{"compound": "amorphous HfF4", "system": "ligand transfer F* + AlH(CH3)2 → H* + AlF(CH3)2, which hands H to a top Hf atom (originally bonded to 6 F), 1.39 nm² cell", "method": "r2SCAN+rVV10", "remark": "not checked against measurements; one site of one small amorphous model", "adsorption energy before reaction (negative if bound) [eV]": -1.86, "reaction energy from the separated reactants to the separated products [eV]": 0.42, "final-state energy before desorption, relative to the separated reactants [eV]": -1.49, "E_des of the gaseous product [eV]": 1.92}